Calculated properties

When Sc6PtSe2 (P-62m, #189) is calculated with SevenNet-0 (machine-learned potential), the shear modulus (Hill average) is 28.28 GPa, the Young's modulus (Hill average) is 77.12 GPa, the elastic constant C11 is 120.4 GPa, the elastic constant C12 is 75.46 GPa, the elastic constant C13 is 75.33 GPa and the elastic constant C33 is 161.4 GPa.
We ran BEEF-vdW on Sr2HgP2 (Cmc21, #36) and found that its shear modulus (Hill average) is 24.44 GPa, its Young's modulus (Hill average) is 61.27 GPa and its Poisson's ratio (Hill average) is 0.254.
We ran r2SCAN on Sr2SiO4 (Fddd, #70) and found that its shear modulus (Hill average) is 30.40 GPa, its Young's modulus (Hill average) is 82.24 GPa, its Poisson's ratio (Hill average) is 0.353, its longitudinal speed of sound in a polycrystal is 5.651 km/s, its transverse speed of sound in a polycrystal is 2.697 km/s and its elastic Debye temperature is 364.8 K.
When MoCr4 (I4/m, #87) is calculated with MACE-MPA-0 (machine-learned potential), the shear modulus (Hill average) is 106.2 GPa, the Young's modulus (Hill average) is 279.0 GPa, the elastic constant C11 is 403.0 GPa, the elastic constant C12 is 189.0 GPa, the elastic constant C13 is 148.1 GPa and the elastic constant C33 is 469.6 GPa.
When zinc-blende MgSe is calculated with PBEsol, the shear modulus (Hill average) is 15.04 GPa, the Young's modulus (Hill average) is 40.86 GPa, the elastic constant C11 is 59.10 GPa, the elastic constant C12 is 42.54 GPa, the elastic constant C44 is 22.42 GPa and the Poisson's ratio (Hill average) is 0.358.
We ran MACE-MPA-0+D3(BJ) (machine-learned potential) on SnSe5 (C2/m, #12) and found that its shear modulus (Hill average) is 12.15 GPa, its Young's modulus (Hill average) is 32.86 GPa and its Poisson's ratio (Hill average) is 0.352.
We ran PBEsol on CsK2CdF5 (Immm, #71) and found that its shear modulus (Hill average) is 15.67 GPa, its Young's modulus (Hill average) is 41.19 GPa, its Poisson's ratio (Hill average) is 0.314, its longitudinal speed of sound in a polycrystal is 3.800 km/s and its transverse speed of sound in a polycrystal is 1.979 km/s.
We ran MACE-MPA-0 (machine-learned potential) on PdAu2Sn4 (C2/m, #12) and found that its shear modulus (Hill average) is 14.54 GPa, its Young's modulus (Hill average) is 40.45 GPa, its Poisson's ratio (Hill average) is 0.391, its longitudinal speed of sound in a polycrystal is 2.898 km/s, its transverse speed of sound in a polycrystal is 1.225 km/s and its elastic Debye temperature is 143.2 K.